Simulation summary

## cassiterite (SnO2), substitutional Cd on the Sn site (Cd_Sn), charge 0, spin 1, approx. D2h
DFT-HSE06 results
total spin-up minus spin-down population of the Cd atoms: 0.24 electrons
total spin-up minus spin-down population of the O atoms: 1.80 electrons
total spin-up minus spin-down population of the Sn atoms: -0.03 electrons

## MgZn7Se8 [F-43m], substitutional Pd on the Zn site (Pd_Zn), ordered alloy, Wyckoff position 4b coordinated by 4 Se atoms at 2.47 Å on average, in the growth limit that minimizes the defect formation energy, with Pd and Zn chemical potentials of -0.17 and -1.09 eV referenced to the pure elements
r2SCAN with HSE06 band edges results
remark: not checked against measurements
charge-state +1 formation energy (E_F at the VB maximum): 1.00 eV
charge-state 0 formation energy (E_F at the VB maximum): 1.59 eV
charge-state -1 formation energy (E_F at the VB maximum): 3.06 eV
charge-state -2 formation energy (E_F at the VB maximum): 5.58 eV
defect formation energy with E_F halfway between the VBM and CBM: 1.59 eV

## the first transition state in the aqueous oxidation of the Si-Ge bond of Si(OH)3-Ge(GeH3)3 (a cluster model of SiGe) by H2O2, 3 further explicit waters, etchant at 1 mol/L, multistep oxidation; at this point: Si-O forms and H transfer
ωB97M-V/SMD//B3LYP-D4 results
Si(central)–Ge(leaving) Wiberg index: 0.81
IAO atomic charge at the Si centre: 1.58 e
IAO atomic charge on the departing Ge atom: -0.23 e
WBI of the forming Si–O bond: 0.36

## H-covered Si(111) surface, apart from the reacting sites, reaction F* + H* → HF(g) (recombinative desorption) at two neighbouring top atoms (Ge-F and Ge-H), cell cross-section 1.15 nm² parallel to the surface
r2SCAN+rVV10 results
zero-point correction to the activation barrier: -0.09 eV

## transition state for the gas-phase ligand-exchange reaction BBr3 + SiCl(CH3)3 → BBr2Cl + SiBr(CH3)3, singlet pathway
ωB97X-D3(BJ) results
imaginary frequency magnitude: 166 cm^-1
q_Hirshfeld (first reactant fragment): -0.25 e

## [Hf(C4H4O4)(OH)2(H2O)2] in water, octahedral, singlet, ligand bound by 2 carboxyl O; ligand, in any protonation state: succinate
ωB97M-V/SMD//B3LYP-D4 with 12 explicit outer waters results
sum of IAO charges on the outer-shell water molecules: 0.08 e

## gaseous C3F6, name: hexafluoropropene
binary-encounter-Bethe (BEB) theory on G0W0 levels//ωB97X-D3(BJ) results
remark: not checked against measurements
total electron-impact ionization cross section Q_ion(12 eV): 0.0588 Å²
total electron-impact ionization cross section Q_ion(15 eV): 0.274 Å²
total electron-impact ionization cross section Q_ion(20 eV): 1.35 Å²
total electron-impact ionization cross section Q_ion(30 eV): 4.66 Å²
total electron-impact ionization cross section Q_ion(50 eV): 8.64 Å²
total electron-impact ionization cross section Q_ion(70 eV): 10.4 Å²

## the reaction Cu(dmap)2(g) → Cu(s) + Hdmap(g) + CH3N(CH3)CH2C(CH3)O(g), Hdmap: 1-dimethylamino-2-propanol, dmap: 1-dimethylamino-2-propoxide
rev-vdW-DF2 results
remark: this method missed its lab check, putting depositions too far uphill
ΔE_rxn (electronic): -0.60 eV
Gibbs free energy of reaction at 200 °C and 1 bar partial pressure of each gas: -1.71 eV
Gibbs free energy of reaction at 300 °C and 1 bar partial pressure of each gas: -1.93 eV
Gibbs free energy of reaction at 400 °C and 1 bar partial pressure of each gas: -2.14 eV